First-principles data

We ran RPBE//r²SCAN+rVV10 on the reaction SiH2* → SiH* + H* (decomposition of an adsorbed fragment; the group's H moves to a surface Si atom that is bonded to its site) bridging neighbouring atoms of two dimers in one row (Si and Si) on otherwise clean Si(001)-2×1 (2.36 nm² cell) (remark: r2SCAN+rVV10 missed its lab check on barriers; the reference surface relaxed to a lower form) and found that its activation energy barrier (E$_{a}$) is 0.79 eV and its reverse activation barrier E$_{a}$(rev) is 0.80 eV.
When the reaction C (second layer) + Si (top layer) → C (top layer) + Si (second layer) (direct exchange between the top two layers; the two bonded atoms swap places directly, with no adatom or vacancy to help) on H-terminated Si(001)-(2×1) under +3.0% biaxial strain (periodic surface cell, 2.51 nm²) is calculated with HSE06-D3(BJ)//r²SCAN+rVV10 (remark: not checked against measurements; a spin crossing wasn't calculated; a structure isn't fully relaxed; its electronic state is in doubt), the activation energy barrier (E$_{a}$) is 2.64 eV and the reverse activation barrier E$_{a}$(rev) is 3.36 eV.
When the reaction PHC(CH3)3* → PH2* + CH2C(CH3)2(g) (β-hydride elimination; the group's β H atom goes to the P atom that bore the alkyl) at the two atoms of one dimer (Ge-PHC(CH3)3 and Ge-H) on otherwise hydrogen-covered silicon (001)-(2×1) surface with a germanium top layer (periodic surface cell, 2.36 nm²) is calculated with r²SCAN+rVV10 (remark: not checked against measurements; a lower path may exist), the activation energy barrier (E$_{a}$) is 2.64 eV and the backward barrier from the adsorbed products is 1.69 eV.
We ran RPBE//r²SCAN+rVV10 on the reaction SiH4(g) → SiH3* + H* (dissociative adsorption) at the two atoms of one dimer (bare Ge and bare Ge) on otherwise Cl-covered Ge(001)-2×1 (2.56 nm² cell) (remark: r2SCAN+rVV10 missed its lab check on barriers; the adsorbed state is at another site) and found that its activation barrier relative to the adsorbed state is 0.53 eV and its overall reaction barrier, maximum energy rise from any state to a subsequent state is 0.68 eV.
We ran HSE06-D3(BJ)//r²SCAN+rVV10 on the reaction O-H* + O-AlEt2* → (O)2AlEt* + C2H6 (later ligand exchange; following O-H* + AlEt3 → O-AlEt2* + C2H6; the grafted Al is bonded to one O and one OH of the surface) on OH-terminated amorphous SiO$_{2}$ (4.1 OH/nm²) (periodic surface cell, 1.45 nm²) (remark: r2SCAN+rVV10 missed its lab check on barriers; a higher saddle may lie on the way; one patch of a glass that a learned potential made) and found that its activation energy barrier (E$_{a}$) is 0.56 eV and its backward barrier from the adsorbed products is 1.69 eV.
We ran RPBE//r²SCAN+rVV10 on the reaction N-H* + AlMe3 → N-AlMe2* + CH4 (first ligand exchange) on AlN(10-10), with one NH2 on each top Al and one H on each top N (0.93 nm² cell) (remark: r2SCAN+rVV10 missed its lab check on barriers; a higher saddle may lie on the way; other bonds change too) and found that its activation barrier relative to the adsorbed state is 0.94 eV, its relative energy of the transition state (zero = separated reactants) is 0.76 eV and its backward barrier from the adsorbed products is 1.04 eV.
We ran HSE06-D3(BJ)//r²SCAN+rVV10 on the reaction Zr(NMe2)4 → Zr(NMe2)3* + NMe2* (Zr(NMe2)4 = tetrakis(dimethylamido)zirconium) on a-Al$_{2}$O$_{3}$ with a surface OH coverage of 7.2 per nm² (simulation cell cross-section 1.11 nm²) (remark: r2SCAN+rVV10 missed its lab check on barriers; crowded by its periodic images; includes a surface proton's move; one patch of a glass that a learned potential made; other bonds change too; the saddle may be that of another motion; the slab has a lower form) and found that its activation energy from the adsorbed state is 1.08 eV.
We ran r²SCAN+rVV10 on the reaction [C4H9S]* + Mo(NtBu)2(NMe2)2 → NMe2* + [C4H9S]Mo(NtBu)2(NMe2) (Mo(NtBu)2(NMe2)2 = bis(tert-butylimido)bis(dimethylamido)molybdenum) at a full inhibitor layer of butanethiol (bound by BuSH → C4H9S* + ½ H2; 5.6 per nm²), less one molecule per cell, on clean TiN (100) facet (simulation cell cross-section 1.78 nm²) (remark: not checked against measurements; from a constrained structure, not a true saddle; its electronic state is in doubt; the reference layer relaxed to a lower form) and found that its activation energy from the adsorbed state is 5.74 eV.
We ran optB88-vdW//r²SCAN+rVV10 on the reaction C4H11N* → C4H8 + H2N* + H* at a full inhibitor layer of butylamine (bound by BuNH2 → C4H11N*; 1.7 per nm²) on a-Si$_{3}$N$_{4}$ with 4.3 NH$_{2}$/nm² and 4.3 NH/nm² (simulation cell cross-section 1.16 nm²) (remark: r2SCAN+rVV10 missed its lab check on layers' densities and losses; its edge-sharing tetrahedra may be unusually reactive; one patch of a glass that a learned potential made; other bonds change too; the initial surface has a lower form; the slab has a lower form) and found that its kinetic barrier is 1.20 eV, its heat of reaction at the DFT energy level (ΔE), to adsorbed products is -0.62 eV and its reaction energy to the separated products is -0.02 eV.
We ran rev-vdW-DF2//r²SCAN+rVV10 on the ligand transfer F* + TiCl4 → Cl* + TiFCl3, which hands Cl to a top La atom (originally bonded to 9 F) on LaF$_{3}$(0001) (1.33 nm^2 surface supercell) (remark: r2SCAN+rVV10 missed its lab check on barriers; a higher saddle may lie on the way; other bonds change too; the saddle may be that of another motion) and found that its activation barrier relative to the adsorbed state is 0.42 eV, its apparent activation barrier relative to the separated reactants is -0.57 eV, its backward barrier from the adsorbed product state is 0.68 eV and its effective barrier including desorption, defined as the largest rise from any state to a later state is 0.94 eV.
When the reaction O-H* + butanal → O-(butanal·H)* on model native oxide of Cu: Cu$_{2}$O(100), bridging OH coverage 5.6 per nm² (simulation cell cross-section 1.43 nm²) is calculated with rev-vdW-DF2//r²SCAN+rVV10 (remark: r2SCAN+rVV10 missed its lab check on barriers), the activation energy from the adsorbed state is 1.41 eV and the ΔE$_{TS}$ (vs. separated reactants) is 0.78 eV.
When the reaction C4H12NSi* + H2O → C4H13NOSi + H* at a full inhibitor layer of bis(dimethylamino)dimethylsilane (bound by SiMe2(NMe2)2 + H* → SiC4H12N* + C2H7N; 1.7 per nm²) on a-HfO$_{2}$ with a surface OH coverage of 6.7 per nm² (simulation cell cross-section 1.19 nm²) is calculated with ωB97M-V//r²SCAN+rVV10 (remark: r2SCAN+rVV10 missed its lab check on layers' densities and losses; one patch of a glass that a learned potential made; the saddle covers only part of the step), the activation energy from the adsorbed state is 1.40 eV and the ΔE$_{TS}$ (vs. separated reactants) is 0.82 eV.
We ran r²SCAN+rVV10 on the reaction benzaldehyde → C7H5O* + H* (by C-H scission) on bare Cu(111) (0.88 nm² cell) (remark: this method missed its lab check on barriers) and found that its activation energy from the adsorbed state is 1.07 eV and its ΔE$_{TS}$ (vs. separated reactants) is -0.02 eV.
We ran r²SCAN+rVV10 on the reaction AlCl3 → AlCl2* + Cl* (dissociative adsorption) on bare surface of amorphous InGaZnO$_{4}$ (slab area 1.16 nm² per cell) (remark: this method missed its lab check on barriers; one patch of a glass that a learned potential made) and found that its energy barrier relative to the adsorbed reactants is 0.03 eV, its transition state energy E$_{TS}$ referenced to the non-interacting reactants is -3.91 eV, its reverse activation barrier E$_{a}$,r is 0.26 eV and its effective barrier (largest climb from any state to a later one along the reaction path) is 0.03 eV.
When the reaction Mg-O + HF → Mg-F + H-O of one molecule with one Mg-O bond in vitreous MgSiO$_{3}$ (at one 3.05 Å bond picked as typical, with the attacked Mg bonded to 5 O, and the leaving O to 2 Si at angles of 77° and 149° to the bond) is calculated with r²SCAN+rVV10 (remark: barely checked against measurements; a learned potential made the glass; other bonds change too; probably about 0.2 eV too low, to judge by coupled cluster on molecules; the search is unsure in glasses with a metal; the attacked bond doesn't fully break), the E$_{act}$ with respect to the molecule's most favorable state next to the bond is 1.06 eV.
We ran r²SCAN+rVV10 on the reaction HfCp(OMe)3 → C8H13HfO3* + H* (by C-H scission; HfCp(OMe)3 = (cyclopentadienyl)trimethoxohafnium) on Mo(110) (clean surface) (simulation cell cross-section 1.12 nm²) (remark: this method missed its lab check on barriers) and found that its activation energy from the adsorbed state is 0.44 eV and its ΔE$_{TS}$ (vs. separated reactants) is -2.90 eV.